DFT results

compound & symmetry & system & functional & remark & result \\
\hline
neutral aqueous hydrolysis of Si(OH)F$_2$–OSiH$_3$ (a cluster mimicking SiO$_2$) at the Si–O bond & - & 2 further explicit waters, in pure water, associative path & LC-ωPBE-D3(BJ)/SMD//B3LYP-D4 & this method missed its lab check & ΔG‡(25 °C, largest rise from reactants or any earlier minimum) 56.2 kJ mol⁻¹; log10 k (Eyring, per bond, k in s⁻¹, 25 °C, pure water) 2.9 \\
amorphous oxide with a metal composition of In:Ga:Zn = 2:1:2 & - & O atom (neighbours Ga at 1.85 Å (which has 4 O), Ga at 1.85 Å (4 O), In at 2.31 Å (5 O); 2.44 Å from the defect) at an O vacancy (charge 0; the missing O was bonded to 2 In and 2 Ga; nearest metals In at 1.9 Å, Ga at 2.1 Å, Ga at 2.2 Å, In at 2.4 Å and Zn at 2.9 Å) & r2SCAN ΔSCF & not checked against measurements; a learned potential made the glass; it may ionize in a larger cell & O 1s core-level shift (CLS) from the mean O binding energy in the pristine film 0.24 eV \\
diamond cubic Si & Fd$\bar{3}$m, No. 227 & defect pair of Au on a lattice site and Se on a lattice site, charge +1, spin 1, about C3v symmetry, nucleus: Si with 4 Si at 2.33 to 2.36 Å, 3.74 Å from the atom with the most spin, mean of 3 alike & DD-PBE0 on HSE06 geometries & the ground state is unsure; the isotropic part lacks core polarization & isotropic part of the ²⁹Si hyperfine tensor 2.63 MHz; anisotropic HF interaction constant b for ²⁹Si (defined by A∥ = a + 2b) -0.50 MHz \\
Ge(111), with one H on each top Ge atom & - & etch step (*Ge)3Ge(OH) + H2O(g) → (*Ge)2Ge(OH)2 + *GeH (H2O breaking the Ge-Ge back bond), 1.25 nm² cell & transition-state theory on HSE06-D3(BJ)//r2SCAN+rVV10 & r2SCAN+rVV10 missed its lab check on barriers & decadic logarithm of the barrier-crossing frequency per vacant site in s⁻¹ from the gas at 1 Torr and 25 °C -28.1; decadic logarithm of the barrier-crossing frequency per vacant site in s⁻¹ from the gas at 1 Torr and 250 °C -15.2; decadic logarithm of the barrier-crossing frequency per vacant site in s⁻¹ from the gas at 1 Torr and 600 °C -8.1; log10 of the forward rate constant (s⁻¹) at 25 °C, starting from the adsorbed reactant -23.5; log10 of the forward rate constant (s⁻¹) at 250 °C, starting from the adsorbed reactant -8.3; log10 of the forward rate constant (s⁻¹) at 600 °C, starting from the adsorbed reactant -0.2 \\
bare Mo(110) & - & band of the symmetric Mo-O stretch of O bonded to C and two Mo (2 modes per cell) at the reacting site after the step Ru(dmbd)(CO)3 → Ru(dmbd)(CO)2* + CO* (dmbd = 2,3-dimethylbutadiene), 1.1 nm² cell & rev-vdW-DF2 & not checked against measurements; the product may have lower forms & I$_{IR}$ per cell (E ⊥ surface) 0.1 km/mol \\
second intermediate in the OH⁻-mediated aqueous cleavage of the Si-Si bond of the silicon model cluster Si(SiH$_3$)$_2$(OH)-SiH$_3$ & - & 6 further explicit waters, etchant at 1 mol/L, associative path; at this point: with the bond broken and a new group on the center & B3LYP-D4/C-PCM & - & Si–Si_LG distance (LG: leaving group) 4.070 Å \\
V_O at a (11$\bar{2}$0) 180° domain wall in wurtzite ZnO & - & the armchair inversion boundary, charge 0, one defect per 116 Å² of wall & PBEsol on r2SCAN+rVV10 geometries & not checked against measurements & domain-wall binding energy of the defect (positive = bound) 0.101 eV; absolute domain-to-domain energy difference of the defect 0.000 eV \\
OsSi & Pm$\bar{3}$m, No. 221 & free-standing 0.47 nm diameter [100] nanowire, 4 atoms per repeat, as Os2Si2 & RPBE on rescaled r2SCAN geometries & this method missed its lab check on elements' work functions; run without spin, though it may be magnetic & WF 4.39 eV \\
bare β-Ga2O3(010) & - & surface Ga atom (bonded to 3 O, and to C of the adsorbate; 0.3 Å above the adsorbate-free surface's top heavy atom) beside reacted AlMe2(OiPr) (split into C4H10AlO (on Ga and O) and CH3 (on Ga)), coverage 0.73 per nm² & PBEsol ΔSCF on r2SCAN+rVV10 geometries & its lab check passed, but had no case like this; the surface is metastable, as it has a lower form; other products may be lower & gallium 2p3/2 core-electron binding energy shift (ΔCEBE) from the same level in the substrate 0.04 eV \\
a-SiO$_2$-coated a-InGaZnO$_4$ & - & Ga atom (bonded to 4 O at 1.81 to 1.91 Å; 3.8 Å from the defect's centre; 2.8 Å into the amorphous InGaZnO4 from the interface) at interstitial O (charge +2; 6.2 Å into the amorphous InGaZnO4 from the interface) in a stack & r2SCAN ΔSCF on HSE06 geometries & atoms' shifts narrowly missed their lab check; one small model of the interface; includes a wider rearrangement of the stack; an unsure alignment; atoms move off their sites & Ga 2p binding energy shift with respect to the same atom without the defect 0.29 eV \\
breaking of the In-O bond in [In(OH)$_3$-OSi(OH)$_3$]⁻ (a model cluster for indium silicate) by HF in aqueous solution & - & 3 further explicit waters, etchant at 1 mol/L, a path on which the metal first binds the new group & ωB97M-V/C-PCM//B3LYP-D4 & this method missed its lab check; the change with temperature is unreliable; the metal has fewer neighbors than in many solids, so may react far more easily than its film; the metal may hold too few waters; ωB97M-V's barriers on metals are below measured ones; forms with a further bridge, which can be much lower, were left out & log₁₀(k$_{TST}$/s⁻¹) per bond (80 °C, [etchant] = 1 M) 9.0 \\
V_Ga near the interface of pseudomorphic Al$_{0.25}$Ga$_{0.75}$N on GaN(0001) & - & 1.0 Å into the GaN from interface 1, the Ga face, (0001), of GaN against Al0.25Ga0.75N, at a site bonded to 4 N, Fermi level at the VBM of GaN, against α-Ga & r²SCAN & one site in one model; not checked against measurements & E$_f$ (q = 0) 7.42 eV; E$_f$ (q = -1) 8.36 eV; E$_f$ (q = -2) 9.69 eV; E$_f$ (q = -3) 11.43 eV \\
pristine TiN(100) & - & ordered monolayer of the alcohol C8H18O (R-OH → RO* + ½ H2, R = octyl), 4.48 molecules per nm², 2 per cell & rev-vdW-DF2 & this kind of calculation missed its lab check; such changes were mostly too negative & ΔΦ 0.28 eV \\
cubic GaAs & - & defect pair of Cu incorporated on the Ga sublattice and N incorporated on the As sublattice, in its lowest form at each charge & HSE06 & - & relaxation volume for q = -1, E$_F$ at the VBM -33.9 Å³; V$_{rel}$ (q = -1, E$_F$ = CBM) -52.8 Å³; minimum dE_f/dε over defect orientations for biaxial tensile strain in the (001) plane, q = -1, E$_F$ at the VBM 161 meV/%; largest (most positive) strain derivative of the formation energy among defect orientations, (001) biaxial tension, charge state -1, Fermi level at the valence band maximum 204 meV/%; strain derivative of the defect formation energy for uniaxial stress along [110] (tensile strain positive), charge state -1, E$_F$ at the VBM, minimum over defect orientations 61 meV/%; maximum strain derivative of the defect formation energy over orientations, uniaxial tension along [110], charge state -1, Fermi level at the VBM 139 meV/% \\
the reaction Co(CH2CHCH2)(CO)3* → Co(CH2CHCH)(CO)3* + H* on Si-terminated CoSi2(111) precovered with 6.1 I per nm² & - & 1.49 nm² cell & harmonic transition-state theory on RPBE//rev-vdW-DF2 & the barrier may be far too high, as the path may not begin at the reactant's lowest pose; the layer rearranges into a higher form than its reference, and a lower one may exist; the search may have missed a lower arrangement of the layer; may be too fast, as any rise to the separated fragments isn't counted & log10(s$_r$) at 300 °C, with s$_r$ the reactive sticking coefficient without blocking by the layer -30.2 \\
the gas-phase abstraction SiH(CH3)3 + CH3 → Si(CH3)3 + CH4 & - & - & PW6B95-D3(BJ)//ωB97X-D3(BJ) & - & enthalpy of reaction at 298 K -50.3 kJ mol⁻¹ \\